Calculated properties

| formula | space group | functional | R(450 nm) [%] | R(550 nm) [%] | R(633 nm) [%] | R(650 nm) [%] |
|---|---|---|---|---|---|---|
| Hf3Al3C5 | P63/mmc | r²SCAN | 27 | 26 | 44 | 47 |